[r2SCAN + a Boltzmann size-effect model] SrNi₃Ge₂ (P6₃/mmc, #194), single-crystalline, (0001) top surface, in-plane current with I ⟂ [112̄0], specularity parameter p = 0 at all surfaces (remark: not checked against measurements; its bulk resistivity comes from a calculation that missed its lab check): thin-film resistivity at 295 K and 5 nm thickness = 10.4 micro-ohm cm, thin-film resistivity at 295 K and 10 nm thickness = 9.41 micro-ohm cm, thin-film resistivity at 295 K and 20 nm thickness = 8.93 micro-ohm cm
[ωB97M-V//ωB97X-D3(BJ)] cleavage of free Mo(CO)₆⁺ into Mo(CO)₅ and CO with the charge remaining on Mo(CO)₅ (remark: not checked against measurements; far from the other functionals): dissociation energy at 0 K = 1.46 eV